Calculated properties

HSE06 on r²SCAN geometries gives Cd on Ga's site at the threading screw (c-type) dislocation in GaN [P63mc] (Burgers vector [0001], line along [0001], lowest core structure found, one defect per 10.4 Å of line) (remark: not checked against measurements) an equilibrium charge state q at the dislocation core for E_F = E_VBM + E_g/2 of 0.00 e, a most stable charge state in the bulk with the Fermi level at mid-gap of -1 e, an ε(+1/0) − E_VBM,bulk at the core of 1.59 eV, an ε(0/-1) − E_VBM,bulk at the core of 1.67 eV and a bulk defect level (0/-1) above E_v of 0.40 eV.

HSE06 on r²SCAN geometries gives interstitial F at the full screw dislocation core in silicon [Fd-3m] (Burgers vector 1/2⟨110⟩, line along ⟨110⟩, core structure: glide set, reconstructed with a double period, one defect per 15.4 Å of line) (remark: not checked against measurements) an equilibrium charge state q at the dislocation core for E_F = E_VBM + E_g/2 of 1 e, a most stable charge state in the bulk with the Fermi level at mid-gap of 1 e, an ε(+1/0) − E_VBM,bulk at the core of 0.70 eV and a bulk defect level (+1/-1) above E_v of 0.83 eV.